Calculated properties

formula, symmetry, theory, remark, result
monoclinic AsCdGeP, "Cc, monoclinic", HSE06 + SOC, -, relaxation-time-normalized electrical conductivity of the undoped crystal along its most conductive axis at 600 K 9e-05 ×10¹⁸ per Ω m s; relaxation-time-normalized electrical conductivity of the undoped crystal along its most conductive axis at 900 K 0.0056 ×10¹⁸ per Ω m s; intrinsic conductivity per relaxation time σ/τ at 600 K along the second most conductive axis 7.1e-05 ×10¹⁸ per Ω m s; intrinsic conductivity per relaxation time σ/τ at 900 K along the second most conductive axis 0.0046 ×10¹⁸ per Ω m s; undoped electrical conductivity over relaxation time along the third principal axis at 600 K 7e-05 ×10¹⁸ per Ω m s; undoped electrical conductivity over relaxation time along the third principal axis at 900 K 0.0046 ×10¹⁸ per Ω m s
trigonal Cl7Nb3Te, "P-3m1, trigonal", HSE06 + SOC, "The electrons are so heavy that they may hop rather than move in bands, which the calculation assumes", undoped electrical conductivity over relaxation time at 900 K 0.00046 ×10¹⁸ per Ω m s
InGaSb2, I-42d, r²SCAN + SOC, "The undoped crystal's own electrons and holes change the coefficient by 10 μV/K or more up to 10¹⁸ per cm³ at 300 K, up to 10¹⁹ at 600 K and up to 10¹⁹ at 900 K, and the second set's often at heavier doping and lower temperature too. Those values, of which some even have their sign reversed, hang on the gap, and on giving electrons and holes the same relaxation time. r2SCAN usually makes a gap too narrow. HSE06 gives these bands a gap of 0.39 eV", undoped electrical conductivity over relaxation time at 300 K 0.16 ×10¹⁸ per Ω m s; undoped electrical conductivity over relaxation time at 600 K 0.59 ×10¹⁸ per Ω m s; undoped electrical conductivity over relaxation time at 900 K 1.3 ×10¹⁸ per Ω m s
rhombohedral Sb2SiTe4, "R-3m, rhombohedral", r²SCAN + SOC, "The undoped crystal's own electrons and holes change the coefficient by 10 μV/K or more up to 10¹⁸ per cm³ at 300 K, up to 10¹⁹ at 600 K and up to 10²⁰ at 900 K, and the second set's often at heavier doping and lower temperature too. Those values hang on the gap, and on giving electrons and holes the same relaxation time. r2SCAN usually makes a gap too narrow. HSE06 gives these bands a gap of 0.13 eV", intrinsic a-axis conductivity per unit relaxation time (σa/τ) at T = 300 K 0.70 ×10¹⁸ per Ω m s; intrinsic a-axis conductivity per unit relaxation time (σa/τ) at T = 600 K 4.1 ×10¹⁸ per Ω m s; intrinsic a-axis conductivity per unit relaxation time (σa/τ) at T = 900 K 11 ×10¹⁸ per Ω m s; σcc/τ at zero doping and T = 300 K 0.14 ×10¹⁸ per Ω m s; σcc/τ at zero doping and T = 600 K 1.5 ×10¹⁸ per Ω m s; σcc/τ at zero doping and T = 900 K 4.7 ×10¹⁸ per Ω m s
rhombohedral Ga4HgP4Se, "R3m, rhombohedral", r²SCAN + SOC, "The undoped crystal's own electrons and holes change the coefficient by 10 μV/K or more up to 10¹⁸ per cm³ at 900 K, and the second set's often at heavier doping and lower temperature too. Those values hang on the gap, and on giving electrons and holes the same relaxation time. r2SCAN usually makes a gap too narrow. HSE06 gives these bands a gap of 1.53 eV", intrinsic a-axis conductivity per unit relaxation time (σa/τ) at T = 600 K 7.9e-05 ×10¹⁸ per Ω m s; intrinsic a-axis conductivity per unit relaxation time (σa/τ) at T = 900 K 0.0062 ×10¹⁸ per Ω m s; σcc/τ at zero doping and T = 600 K 7.6e-05 ×10¹⁸ per Ω m s; σcc/τ at zero doping and T = 900 K 0.0046 ×10¹⁸ per Ω m s
AgHg2InTe4, I-42m, HSE06 + SOC, -, undoped electrical conductivity over relaxation time at 300 K 0.0084 ×10¹⁸ per Ω m s; undoped electrical conductivity over relaxation time at 600 K 0.21 ×10¹⁸ per Ω m s; undoped electrical conductivity over relaxation time at 900 K 0.73 ×10¹⁸ per Ω m s
3R-zirconium dichloride, -, HSE06 + SOC, -, undoped electrical conductivity over relaxation time at 900 K 0.0046 ×10¹⁸ per Ω m s
tetragonal BeCu2Se4Si, "I-42m, tetragonal", r²SCAN + SOC, "The undoped crystal's own electrons and holes change the coefficient by 10 μV/K or more up to 10¹⁸ per cm³ at 900 K, and the second set's often at heavier doping and lower temperature too. Those values hang on the gap, and on giving electrons and holes the same relaxation time. r2SCAN usually makes a gap too narrow. HSE06 gives these bands a gap of 1.63 eV", intrinsic a-axis conductivity per unit relaxation time (σa/τ) at T = 600 K 0.00066 ×10¹⁸ per Ω m s; intrinsic a-axis conductivity per unit relaxation time (σa/τ) at T = 900 K 0.030 ×10¹⁸ per Ω m s; σcc/τ at zero doping and T = 600 K 0.00041 ×10¹⁸ per Ω m s; σcc/τ at zero doping and T = 900 K 0.016 ×10¹⁸ per Ω m s
lautite (AsCuS), -, r²SCAN + SOC, "The undoped crystal's own electrons and holes change the coefficient by 10 μV/K or more up to 10¹⁹ per cm³ at 300 K, up to 10²⁰ at 600 K and up to 10²⁰ at 900 K, and the second set's often at heavier doping and lower temperature too. Those values, of which some even have their sign reversed, hang on the overlap, and on giving electrons and holes the same relaxation time. r2SCAN can close a real gap. HSE06 gives these bands a gap of 0.57 eV", σcc/τ at zero doping and T = 300 K 0.81 ×10¹⁸ per Ω m s; σcc/τ at zero doping and T = 600 K 2.5 ×10¹⁸ per Ω m s; σcc/τ at zero doping and T = 900 K 5.0 ×10¹⁸ per Ω m s
Ga3AsSe3, Cm, HSE06 + SOC, -, undoped electrical conductivity over relaxation time at 900 K 0.0024 ×10¹⁸ per Ω m s
rhombohedral CdIn4P4S, "R3m, rhombohedral", HSE06 + SOC, -, intrinsic a-axis conductivity per unit relaxation time (σa/τ) at T = 900 K 0.0016 ×10¹⁸ per Ω m s; σcc/τ at zero doping and T = 900 K 0.0013 ×10¹⁸ per Ω m s
monoclinic As4Ga2Sr3, "C2/c, monoclinic", r²SCAN + SOC, -, relaxation-time-normalized electrical conductivity of the undoped crystal along its most conductive axis at 600 K 0.00019 ×10¹⁸ per Ω m s; relaxation-time-normalized electrical conductivity of the undoped crystal along its most conductive axis at 900 K 0.011 ×10¹⁸ per Ω m s; intrinsic conductivity per relaxation time σ/τ at 600 K along the second most conductive axis 0.00013 ×10¹⁸ per Ω m s; intrinsic conductivity per relaxation time σ/τ at 900 K along the second most conductive axis 0.0075 ×10¹⁸ per Ω m s; undoped electrical conductivity over relaxation time along the third principal axis at 600 K 8.9e-05 ×10¹⁸ per Ω m s; undoped electrical conductivity over relaxation time along the third principal axis at 900 K 0.0055 ×10¹⁸ per Ω m s